Computed values

Q: What does HSE06 at r2SCAN's lattice give for a defect pair of a silicon dopant on a hafnium site and a tantalum dopant on a hafnium site in baddeleyite-type HfO2 (charge +1, C1 symmetry, local vibrational mode: the 2nd highest of 2, mainly a stretch of O-Si) (remark: its lab check passed, but had no case like this; may lie within the host's longitudinal optical band)?
A: The harmonic wavenumber is 870 cm-1.

Q: What does harmonic transition-state theory on optB88-vdW//rev-vdW-DF2 give for WO2(a) → WO(a) + O(a) on the Si-terminated (112) face of the tetragonal polymorph of WSi2 (remark: the same calculation in rev-vdW-DF2 missed its lab check on barriers)?
A: The log10 of the reaction probability per collision from the gas (300 °C) is 0.0.

Q: What does r2SCAN give for an O atom (bonded to 3 In; 2.87 Å from the defect) at an O vacancy (charge 0; the missing O was bonded to 4 In; nearest metals In at 2.0 Å, In at 2.0 Å, In at 2.5 Å, In at 3.0 Å and Zn at 3.4 Å) in amorphous phase of In-Ga-Zn-O with 10:1:1 cation stoichiometry (remark: such values missed their lab check; a learned potential made the glass; it may ionize in a larger cell)?
A: The quadrupole coupling C_Q of ¹⁷O is 4.86 MHz and the field-gradient asymmetry η is 0.65.

Task: estimate the a collision-limit estimate on CCSD(T)//PBE0-D3(BJ) result for the gas-phase reaction WOF4(thf) → WOF4 + THF (thf: tetrahydrofuran) (remark: not checked against measurements).
Answer: log10 of an upper bound on the high-pressure rate constant in s⁻¹ (200 °C) 6.7, log10 of an upper bound on the high-pressure rate constant in s⁻¹ (300 °C) 8.7 and log10 of an upper bound on the high-pressure rate constant in s⁻¹ (400 °C) 10.1

Task: estimate the r2SCAN+rVV10 result for the removal of one surface atom as Cu(g) on initially bare Cu(111), after adsorbing 4.6 O per nm² (0.66 nm² cell) (remark: not checked against measurements; an upper bound).
Answer: removal energy (at the easiest site found, with any ligands taken from the surface) 5.24 eV

Q: What does r2SCAN+rVV10 give for HfO2 (polar orthorhombic Pca2₁) doped with Y on 12.5% of the cation sublattice and charge-balanced by vacancies on 3.12% of O sites (coherently strained (001) film, 0% biaxial, disorder represented by one Hf28Y4O62 quasirandom cell, single ferroelectric domain, 1-axis long, 3-axis parallel to the fluorite-referenced polarization) (remark: not checked against measurements)?
A: The elastic constant C44 is 81 GPa, the elastic constant C55 is 65 GPa and the elastic constant C66 is 108 GPa.

Task: estimate the r2SCAN+rVV10 result for RuCp2 adsorbed on Si(100)-(2×1), with one H on each dimer atom (0.85 intact molecules per nm²).
Answer: net Bader charge on the adsorbate 0.00 e and vacuum level shift on adsorption -0.25 eV

Task: estimate the HSE06 result for a defect pair of an aluminum dopant on a silicon site and the hydrogen interstitial in sinoite (Si2N2O) (charge +1, spin 1/2, about C1 symmetry, nucleus: Al with 1 O at 1.68 Å and 3 N at 1.78 to 1.93 Å, part of the defect, 1.88 Å from the atom with the most spin) (remark: the isotropic part lacks core polarization).
Answer: isotropic ²⁷Al hyperfine coupling a -23.1 MHz and axial ²⁷Al hyperfine coupling b (A∥ = a + 2b) 0.54 MHz

Task: estimate the r2SCAN result for ZrO2 (Pca2₁) ((011) layer strained biaxially by +1%, no domain walls, long axis as 1 and polarization direction as 3, fluorite taken as the nonpolar reference) (remark: not checked against measurements).
Answer: piezoelectric constant d33,f of a clamped film (along its normal) -2.58 pm/V

Q: What does PBEsol ΔSCF on r2SCAN+rVV10 geometries give for a Si atom (in a molecule with no bond to the surface; bonded to N and 3 C; one of 2 alike) of intact adsorbed SiMe3(NHSiMe3) on amorphous InGaZnO4 with 6.9 OH groups/nm² (adsorbed at a surface density of 0.86 × 10¹⁴ per cm²) (remark: not checked against measurements; one small patch, and a learned potential made the glass; the surface is metastable, as it has a lower form)?
A: The core-level Si 2p3/2 binding-energy shift (relative to Si bonded to N and 3 C in gaseous SiMe3(NHSiMe3)) is -0.51 eV.

Task: estimate the CCSD(T)//ωB97X-D3(BJ) result for the gas-phase dissociative ionization e⁻ + RuMeF3 → RuF3 + CH3⁺ + 2 e⁻ (remark: not checked against measurements; a ground state's spin is unsure).
Answer: thermochemical threshold energy at 0 K 11.90 eV

Task: estimate the PBE0-D3(BJ)//ωB97X-D3(BJ) result for the gas-phase dissociative ionization e⁻ + TiH2Cl → TiH2⁺ (rearranged) + Cl + 2 e⁻ (remark: not checked against measurements).
Answer: thermochemical threshold energy at 0 K 11.50 eV

Q: What does ωB97M-V with measured sublimation enthalpies and rev-vdW-DF2's formation energy of the solid give for the reaction MoO2Br2(g) + 5 SiH2Cl2(g) → MoSi2(s) + SiBr2(g) + 2 SiO(g) + 10 HCl(g) (remark: this method missed its lab check)?
A: The reaction enthalpy at 298 K is 7.62 eV.

Q: What does r2SCAN+rVV10 give for SiH2I2 adsorbed on the hydroxylated (10-10) surface of wurtzite ZnO carrying 3.0 terminal OH, 3.0 bridging OH and 3.0 H2O per nm² (0.75 intact molecules per nm²) (remark: not checked against measurements; at best metastable, as a reacted form is lower in r2SCAN+rVV10)?
A: The adsorption energy (negative if bound) is -1.36 eV.

Q: What does PBEsol (partly with r2SCAN force constants) + T-matrix and Boltzmann transport give for a zinc dopant on an aluminum site in AlAs (charge state -1, free-carrier scattering neglected) (remark: the same calculation in r2SCAN missed its lab check on dopants that give free carriers; the defect's scattering is probably a little low)?
A: The lattice thermal conductivity at 300 K (1e17 defects/cm³) is 70.5 W/(m K), the lattice thermal conductivity at 300 K (1e18 defects/cm³) is 69.8 W/(m K), the lattice thermal conductivity at 300 K (1e19 defects/cm³) is 64.0 W/(m K), the lattice thermal conductivity at 300 K (1e20 defects/cm³) is 42.4 W/(m K) and the lattice thermal conductivity at 300 K (1e21 defects/cm³) is 18.8 W/(m K).

Task: estimate the DD-RSH-CAM result for the arsenic interstitial in 3C-SiC (remark: a lower state may be missing; a less sure level; the guest may have taken a host atom's site; this method missed its lab check on levels).
Answer: zero phonon line (hole capture at charge +1) 1.32 eV, relaxation energy (hole capture at charge +1) 0.39 eV, mean phonon energy (hole capture at charge +1) 128 meV, lower bound on the Huang Rhys factor (hole capture at charge +1) 3.1, classical barrier to nonradiative capture (hole capture at charge +1) 0.55 eV and emission peak if radiative (hole capture at charge +1) 0.93 eV

Task: estimate the HSE06 on r2SCAN geometries result for an In atom (bonded to 5 O; 3.08 Å from the defect) at interstitial H (charge -1; as H on metal; nearest metals In at 1.9 Å, In at 1.9 Å, Zn at 2.8 Å, Zn at 2.9 Å and In at 3.1 Å) in indium zinc oxide (amorphous, 5 In per 1 Zn) (remark: such values missed their lab check, which had only other elements; a learned potential made the glass; usually not the lowest form at this charge; includes a lasting rearrangement of the glass).
Answer: quadrupole coupling C_Q of ¹¹⁵In 204 MHz

Q: What does r2SCAN+rVV10 give for hydroxylated bixbyite In2O3(111), with 3.4 bridging OH per nm², after adsorbing 4.5 HF per nm² (1.78 nm² cell) (remark: a rebuilt layer, which a real surface needn't reach; from a provisional projection)?
A: The mean H-O ICOHP (added H bonded to 1 O) is -9.16 eV and the mean H-O bond order ICOBI (added H bonded to 1 O) is 0.75.

Task: estimate the r2SCAN result for a Ga atom (bonded to 5 O; 3.58 Å from the defect) at an O vacancy (charge 0; the missing O was bonded to 1 In, 1 Ga and 2 Zn; nearest metals In at 1.4 Å, Zn at 1.8 Å, Zn at 2.6 Å, Ga at 3.0 Å and Ga at 3.6 Å) in amorphous phase of In-Ga-Zn-O with 3:1:2 cation stoichiometry (remark: such values missed their lab check; a learned potential made the glass).
Answer: quadrupole coupling C_Q of ⁷¹Ga -12.5 MHz and field-gradient asymmetry η 0.78

Q: What does a collision-limit estimate on PBE0-D3(BJ) give for the gas-phase reaction LaCp3 → LaCp2 + Cp (remark: not checked against measurements)?
A: The log10 of an upper bound on the high-pressure rate constant in s⁻¹ (200 °C) is -24.4, the log10 of an upper bound on the high-pressure rate constant in s⁻¹ (300 °C) is -16.6 and the log10 of an upper bound on the high-pressure rate constant in s⁻¹ (400 °C) is -11.1.

Q: What does r2SCAN+rVV10+SOC give for free-standing monolayer antimonene (buckled honeycomb) (remark: such values missed their lab check)?
A: The valence band maximum relative to the vacuum level is -4.80 eV.

Task: estimate the r2SCAN+rVV10 result for ZrO2 (polar orthorhombic Pca2₁) doped with In on 12.5% of the cation sublattice and charge-balanced by vacancies on 3.12% of O sites (zero stress, single Zr28In4O62 SQS cell, homogeneous polarization switching with polar and spacer layers interchanged).
Answer: volume per cation site (at the transition state) 34.20 Å³ and calculated band gap (at the transition state) 4.09 eV

Q: What does HSE06 (relaxed in HSE06) give for the N dopant at the O site of amorphous In-Ga-O with cation ratio In:Ga = 3:1 (at an O site with original bond lengths of 1.81 and 1.99 Å (Ga–O) and 2.10 Å (In–O)) (remark: a learned potential made the glass; not checked against measurements, and a related check on crystals missed; one site in one model)?
A: The transition level below conduction band (+1/0) is 0.00 eV and the transition level above valence band (+1/0) is 2.39 eV.

Task: estimate the r2SCAN+rVV10 result for Be-substituted wurtzite ZnO (8.33% cation-site substitution) (single-domain (0001) epitaxial film, -1% biaxial strain, alloy modeled by one Zn44Be4O48 SQS) (remark: not checked against measurements).
Answer: elastic constant C11 224 GPa, elastic constant C12 138 GPa, elastic constant C13 122 GPa, elastic constant C33 255 GPa and elastic constant C44 39 GPa